First-principles data

formula & symmetry & system & theory & calculated band gap [eV] \\
\hline
Sc6ZnAl5 & Cmmm & (0 1 0) surface, 14.2 Å slab & HSE06 & 0.0 \\
AgZnInSe3 & Cm & (010) surface, 4.1 Å film & HSE06 & 2.5 \\